Task: estimate the r2SCAN+rVV10 result for polar o-ZrO2 with 3.12% of the cations replaced by Ba and 1.56% of the O sites left vacant as compensation ((111) film with ε_xx = ε_yy = -1% in the film plane, one quasirandom Zr31BaO63 supercell, monodomain, index 1 for the long axis, index 3 for the polarization direction relative to fluorite) (remark: not checked against measurements).
Answer: piezoelectric constant d33,f of a clamped film (along its normal) -3.54 pm/V

Task: estimate the LDA result for wurtzite GaN alloyed with Sc at 25% of the cation sites ((0001) film, +1% epitaxial strain, one Ga36Sc12N48 SQS supercell, single-domain state) (remark: the same calculation in r2SCAN+rVV10 missed its lab check).
Answer: piezoelectric constant d33,f of a clamped film (along its normal) 7.66 pm/V

Task: estimate the LDA result for titanium-doped HfO2 in the polar Pca2_1 phase, Ti on 6.25% of cation sites ((111) film with ε_xx = ε_yy = -3% in the film plane, one quasirandom Hf30Ti2O64 supercell, monodomain, index 1 for the long axis, index 3 for the polarization direction relative to fluorite) (remark: not checked against measurements).
Answer: piezoelectric constant d33,f of a clamped film (along its normal) -2.19 pm/V

Task: estimate the r2SCAN result for wurtzite Al0.75Sc0.25N alloyed with B at 8.33% of the cation sites ((0001) film, -1% epitaxial strain, one Al32Sc12B4N48 SQS supercell, single-domain state) (remark: the same calculation in r2SCAN+rVV10 missed its lab check).
Answer: piezoelectric constant d33,f of a clamped film (along its normal) 6.91 pm/V

Task: estimate the PBEsol result for polar orthorhombic (Pca21) HfO2 with La on 12.5% of the cation sites and Ta on 12.5% of the cation sites (stress-free, one quasi-random Hf24La4Ta4O64 cell, single domain, axis 1 the long one and 3 along the polarization as counted from fluorite) (remark: not checked against measurements; the polar phase is strongly distorted).
Answer: piezoelectric constant d33,f of a clamped film (along c) -9.81 pm/V

Task: estimate the PBEsol result for cerium-doped ZrO2 in the polar Pca2_1 phase, Ce on 6.25% of cation sites ((001) film with ε_xx = ε_yy = -2% in the film plane, one quasirandom Zr30Ce2O64 supercell, monodomain, index 1 for the long axis, index 3 for the polarization direction relative to fluorite) (remark: not checked against measurements).
Answer: piezoelectric constant d33,f of a clamped film (along its normal) -2.62 pm/V

Q: What does PBEsol give for Zr-doped wurtzite Al0.75Sc0.25N with Zr on 6.25% of cation sites and charge-compensating vacancies on 2.08% of cation sites ((0001) film, +2% epitaxial strain, one Al32Sc12Zr3N48 SQS supercell, single-domain state) (remark: the same calculation in r2SCAN+rVV10 missed its lab check; functionals disagree widely)?
A: The piezoelectric constant d33,f of a clamped film (along its normal) is 31.74 pm/V.

Task: estimate the PBEsol result for wurtzite AlN with Mg on 25% of the cation sites and Ta on 12.5% of the cation sites ((0001) film at -1% biaxial strain, one quasi-random Al30Mg12Ta6N48 cell, single domain) (remark: the same calculation in r2SCAN+rVV10 missed its lab check).
Answer: piezoelectric constant d33,f of a clamped film (along its normal) 7.75 pm/V

Q: What does r2SCAN+rVV10 give for polar orthorhombic (Pca21) Hf0.5Zr0.5O2 with Ba on 3.12% of the cation sites and compensating vacancies on 1.56% of the O sites ((111) film at -3% biaxial strain, one quasi-random Zr16Hf15BaO63 cell, single domain, axis 1 the long one and 3 along the polarization as counted from fluorite) (remark: not checked against measurements)?
A: The piezoelectric constant d33,f of a clamped film (along its normal) is -4.70 pm/V.

Q: What does LDA give for the polar o-phase of ZrO2 (Pca2₁) ((011) layer strained biaxially by -3%, no domain walls, long axis as 1 and polarization direction as 3, fluorite taken as the nonpolar reference) (remark: not checked against measurements)?
A: The piezoelectric constant d33,f of a clamped film (along its normal) is -2.05 pm/V.

Task: estimate the r2SCAN result for polar o-Hf0.5Zr0.5O2 with 6.25% of the cations replaced by La and 1.56% of the O sites left vacant as compensation ((111) film with ε_xx = ε_yy = -3% in the film plane, one quasirandom Hf15Zr15La2O63 supercell, monodomain, index 1 for the long axis, index 3 for the polarization direction relative to fluorite) (remark: not checked against measurements).
Answer: piezoelectric constant d33,f of a clamped film (along its normal) -8.74 pm/V

Q: What does PBEsol give for polar o-Hf0.5Zr0.5O2 with 12.5% of the cations replaced by Y and 3.12% of the O sites left vacant as compensation ((001) film with ε_xx = ε_yy = 0% in the film plane, one quasirandom Hf14Zr14Y4O62 supercell, monodomain, index 1 for the long axis, index 3 for the polarization direction relative to fluorite) (remark: not checked against measurements)?
A: The piezoelectric constant d33,f of a clamped film (along its normal) is -1.59 pm/V.

Q: What does r2SCAN+rVV10 give for wurtzite AlN alloyed with B at 8.33% of the cation sites ((0001) film, -3% epitaxial strain, one Al44B4N48 SQS supercell, single-domain state) (remark: this method missed its lab check)?
A: The piezoelectric constant d33,f of a clamped film (along its normal) is 1.48 pm/V.

Task: estimate the LDA result for Zn and Hf co-doped wurtzite AlN (16.7% and 16.7% of cation sites, respectively) ((0001) film, 0% epitaxial strain, one Al32Zn8Hf8N48 SQS supercell, single-domain state) (remark: the same calculation in r2SCAN+rVV10 missed its lab check).
Answer: piezoelectric constant d33,f of a clamped film (along its normal) 9.08 pm/V

Task: estimate the r2SCAN result for polar orthorhombic (Pca21) ZrO2 with La on 6.25% of the cation sites and compensating vacancies on 1.56% of the O sites ((001) film at -2% biaxial strain, one quasi-random Zr30La2O63 cell, single domain, axis 1 the long one and 3 along the polarization as counted from fluorite) (remark: not checked against measurements; functionals disagree widely).
Answer: piezoelectric constant d33,f of a clamped film (along its normal) -2.28 pm/V

Q: What does r2SCAN+rVV10 give for wurtzite AlN with Sc on 45.8% of the cation sites (stress-free, one quasi-random Al26Sc22N48 cell, single domain) (remark: functionals disagree widely)?
A: The piezoelectric constant d33,f of a clamped film (along c) is 23.97 pm/V.

Task: estimate the PBEsol result for wurtzite ZnO alloyed with Mg at 50% of the cation sites ((0001) film, 0% epitaxial strain, one Zn24Mg24O48 SQS supercell, single-domain state) (remark: the same calculation in r2SCAN+rVV10 missed its lab check).
Answer: piezoelectric constant d33,f of a clamped film (along its normal) 8.50 pm/V

Task: estimate the PBEsol result for wurtzite AlN alloyed with La at 8.33% of the cation sites ((0001) film, +3% epitaxial strain, one Al44La4N48 SQS supercell, single-domain state) (remark: the same calculation in r2SCAN+rVV10 missed its lab check).
Answer: piezoelectric constant d33,f of a clamped film (along its normal) 9.72 pm/V

Task: estimate the r2SCAN result for polar o-HfO2 with 12.5% of the cations replaced by La and 3.12% of the O sites left vacant as compensation ((111) film with ε_xx = ε_yy = 0% in the film plane, one quasirandom Hf28La4O62 supercell, monodomain, index 1 for the long axis, index 3 for the polarization direction relative to fluorite) (remark: not checked against measurements).
Answer: piezoelectric constant d33,f of a clamped film (along its normal) -0.87 pm/V

Q: What does r2SCAN give for wurtzite GaN alloyed with In at 16.7% of the cation sites ((0001) film, -2% epitaxial strain, one Ga40In8N48 SQS supercell, single-domain state) (remark: the same calculation in r2SCAN+rVV10 missed its lab check)?
A: The piezoelectric constant d33,f of a clamped film (along its normal) is 1.50 pm/V.

Task: estimate the r2SCAN+rVV10 result for Mg and Si co-doped wurtzite GaN (16.7% and 16.7% of cation sites, respectively) ((0001) film, -2% epitaxial strain, one Ga32Mg8Si8N48 SQS supercell, single-domain state) (remark: this method missed its lab check).
Answer: piezoelectric constant d33,f of a clamped film (along its normal) 1.58 pm/V

Q: What does PBEsol give for the polar o-phase of Hf0.5Zr0.5O2 (Pca2₁) ((101) film with ε_xx = ε_yy = -1% in the film plane, one quasirandom Hf16Zr16O64 supercell, monodomain, index 1 for the long axis, index 3 for the polarization direction relative to fluorite) (remark: not checked against measurements)?
A: The piezoelectric constant d33,f of a clamped film (along its normal) is -4.50 pm/V.

Task: estimate the PBEsol result for wurtzite ZnO with Mg on 16.7% of the cation sites ((0001) film at -3% biaxial strain, one quasi-random Zn40Mg8O48 cell, single domain) (remark: the same calculation in r2SCAN+rVV10 missed its lab check).
Answer: piezoelectric constant d33,f of a clamped film (along its normal) 3.56 pm/V

Q: What does r2SCAN+rVV10 give for HfO2 (polar orthorhombic, No. 29) doped with La and Nb on 6.25% and 6.25% of the cation sites respectively ((001) film with ε_xx = ε_yy = -2% in the film plane, one quasirandom Hf28La2Nb2O64 supercell, monodomain, index 1 for the long axis, index 3 for the polarization direction relative to fluorite) (remark: not checked against measurements)?
A: The piezoelectric constant d33,f of a clamped film (along its normal) is -2.50 pm/V.

Task: estimate the PBEsol result for polar o-Hf0.5Zr0.5O2 with 6.25% of the cations replaced by Mg and 3.12% of the O sites left vacant as compensation ((001) film with ε_xx = ε_yy = +2% in the film plane, one quasirandom Hf15Zr15Mg2O62 supercell, monodomain, index 1 for the long axis, index 3 for the polarization direction relative to fluorite) (remark: not checked against measurements).
Answer: piezoelectric constant d33,f of a clamped film (along its normal) -4.02 pm/V

Q: What does r2SCAN give for titanium-doped ZrO2 in the polar Pca2_1 phase, Ti on 12.5% of cation sites ((111) film with ε_xx = ε_yy = 0% in the film plane, one quasirandom Zr28Ti4O64 supercell, monodomain, index 1 for the long axis, index 3 for the polarization direction relative to fluorite) (remark: not checked against measurements)?
A: The piezoelectric constant d33,f of a clamped film (along its normal) is -6.93 pm/V.

Task: estimate the LDA result for titanium-doped HfO2 in the polar Pca2_1 phase, Ti on 12.5% of cation sites ((111) film with ε_xx = ε_yy = 0% in the film plane, one quasirandom Hf28Ti4O64 supercell, monodomain, index 1 for the long axis, index 3 for the polarization direction relative to fluorite) (remark: not checked against measurements).
Answer: piezoelectric constant d33,f of a clamped film (along its normal) -1.49 pm/V

Task: estimate the PBEsol result for wurtzite GaN alloyed with Sc at 50% of the cation sites ((0001) film, +3% epitaxial strain, one Ga24Sc24N48 SQS supercell, single-domain state) (remark: the same calculation in r2SCAN+rVV10 missed its lab check).
Answer: piezoelectric constant d33,f of a clamped film (along its normal) 38.75 pm/V

Q: What does LDA give for polar orthorhombic (Pca21) HfO2 with Ce on 6.25% of the cation sites ((001) film at -3% biaxial strain, one quasi-random Hf30Ce2O64 cell, single domain, axis 1 the long one and 3 along the polarization as counted from fluorite) (remark: not checked against measurements; functionals disagree widely)?
A: The piezoelectric constant d33,f of a clamped film (along its normal) is -1.65 pm/V.

Task: estimate the r2SCAN+rVV10 result for polar o-HfO2 with 6.25% of the cations replaced by Sc and 1.56% of the O sites left vacant as compensation ((001) film with ε_xx = ε_yy = +3% in the film plane, one quasirandom Hf30Sc2O63 supercell, monodomain, index 1 for the long axis, index 3 for the polarization direction relative to fluorite) (remark: not checked against measurements).
Answer: piezoelectric constant d33,f of a clamped film (along its normal) -6.84 pm/V

Q: What does r2SCAN+rVV10 give for wurtzite Al0.75Sc0.25N with Y on 16.7% of the cation sites ((0001) film at 0% biaxial strain, one quasi-random Al28Sc12Y8N48 cell, single domain) (remark: this method missed its lab check)?
A: The piezoelectric constant d33,f of a clamped film (along its normal) is 13.05 pm/V.

Task: estimate the r2SCAN result for Ca and Zr co-doped wurtzite AlN (8.33% and 8.33% of cation sites, respectively) ((0001) film, -1% epitaxial strain, one Al40Ca4Zr4N48 SQS supercell, single-domain state) (remark: the same calculation in r2SCAN+rVV10 missed its lab check).
Answer: piezoelectric constant d33,f of a clamped film (along its normal) 4.65 pm/V